Relaxed structures from a DFT study of the reaction O-H* + GeF4 → O-GeF3* + HF (first ligand exchange) on hydroxylated monoclinic HfO2(-111), with 2.3 terminal OH and 2.3 bridging OH per nm²

They can include metastable forms, forms that only their symmetry keeps from distorting, and reference structures, such as a clean host or a free molecule. Many lattices were held, and may come from another functional. Learned potentials proposed many of the starting structures, and made any amorphous part.

A slab (3 F, 1 Ge, 11 H, 36 Hf and 78 O atoms), relaxed in r2SCAN+rVV10 with the first 45 atoms held:
129
Lattice="11.8704 0 0 -4.9449 11.0328 0 0 0 27.5" pbc="T T F"
H 5.751 0.775 6.004
H 0.148 4.439 6
H 6.411 8.122 6.001
O 6.536 0.742 6.556
O 0.933 4.409 6.553
O 7.196 8.091 6.554
H 7.313 2.317 6.789
H 1.708 5.995 6.787
H -3.897 9.674 6.787
O 7.827 3.063 7.194
O 2.221 6.74 7.193
O -3.384 10.418 7.194
O 10.59 0.437 7.717
O 4.985 4.115 7.717
O -0.62 7.793 7.717
O 4.18 0.523 7.891
O -1.425 4.201 7.891
O 4.84 7.878 7.891
O 1.743 1.992 8.309
Hf 9.5 2.307 8.263
O 8.008 5.67 8.308
Hf 3.895 5.984 8.263
O 2.403 9.348 8.307
Hf -1.71 9.662 8.263
Hf 6.26 0.164 8.485
O 8.253 0.694 8.528
Hf 3.756 2.563 8.468
Hf 0.655 3.841 8.484
O 2.648 4.372 8.528
Hf -1.849 6.241 8.467
Hf 6.92 7.519 8.484
O -2.957 8.05 8.527
Hf 4.416 9.918 8.467
Hf 0.508 0.409 8.787
Hf 6.774 4.087 8.787
Hf 1.168 7.764 8.787
O 5.817 2.116 9.188
O 0.213 5.793 9.187
O 6.478 9.47 9.187
O -0.556 2.245 9.378
O 5.71 5.923 9.378
O 0.104 9.6 9.378
O 8.502 3.201 9.728
O 2.897 6.879 9.728
O -2.708 10.556 9.728
O 3.698 2.762 10.43
O -1.909 6.451 10.438
O 4.362 10.12 10.435
O 6.605 0.143 10.783
O 1.005 3.825 10.78
O 7.282 7.51 10.797
O 0.21 0.291 10.942
O 6.476 3.983 10.936
O 0.863 7.661 10.941
Hf 5.492 1.979 11.288
Hf -0.12 5.659 11.299
Hf 6.151 9.333 11.29
Hf -0.268 2.275 11.535
Hf 5.999 5.964 11.54
O 4.221 0.415 11.623
O -1.382 4.083 11.604
O 4.885 7.772 11.604
Hf 0.387 9.637 11.577
O 9.626 1.672 11.668
Hf 8.513 3.486 11.749
O 4.022 5.372 11.671
Hf 2.901 7.181 11.749
O -1.592 9.036 11.694
Hf -2.691 10.849 11.753
Hf 8.354 0.115 11.98
Hf 2.755 3.809 11.964
Hf -2.83 7.456 12.013
O 1.778 1.792 12.348
O 8.036 5.472 12.364
O 2.419 9.158 12.357
O 7.231 1.941 12.488
O 1.632 5.639 12.489
O -3.976 9.302 12.53
O 4.558 3.031 12.819
O 5.201 10.34 12.85
O -1.064 6.65 12.858
O -0.277 2.526 13.559
O 5.994 6.249 13.574
O 0.359 9.9 13.61
O 8.796 3.48 13.887
O 3.203 7.205 13.908
O 2.428 3.691 14.042
O -2.395 10.879 13.963
O -3.146 7.34 14.139
O 3.086 11.025 14.079
Hf 1.472 1.704 14.493
Hf 7.738 5.348 14.492
Hf 2.094 9.042 14.504
O 5.601 1.441 14.725
O 0.004 5.028 14.735
Hf -3.679 9.319 14.747
Hf 7.594 1.935 14.796
Hf 4.497 3.272 14.776
Hf 1.994 5.607 14.793
O 6.259 8.768 14.807
Hf 5.122 10.578 14.811
Hf -1.087 6.768 14.875
O 0.221 0.112 14.958
Hf -1.268 3.422 15.036
O 6.515 3.792 14.987
Hf 4.988 7.154 15.035
O 0.91 7.422 14.992
Hf -0.586 10.954 15.114
O 9.661 1.557 15.412
O 4.066 5.276 15.401
O -1.451 8.909 15.406
O 3.271 1.774 15.506
O 9.512 5.214 15.525
O 3.914 9.014 15.555
O 0.427 2.699 16.08
O 6.689 6.386 16.095
O 1.123 10.089 16.076
H 0.941 3.457 16.483
H 1.632 10.807 16.534
H 7.216 7.063 16.561
O 7.302 1.38 16.725
O 1.712 4.963 16.698
O -3.637 8.853 16.766
F -1.316 7.12 17.068
F -1.431 10.667 17.084
Ge -1.954 8.851 17.179
H 8.061 1.376 17.315
H 2.467 4.936 17.292
F -1.597 8.879 18.852
